DFT results

Ta2C (Fd-3m), no spin by r²SCAN -> ΔH_f -0.51 eV/atom; vs observed: Ta2C (P-3m1): formation enthalpy = -202.92 kJ/mol (298 K)
orthorhombic V₅B₆ (No. 65) by r²SCAN -> ΔH_f -0.89 eV/atom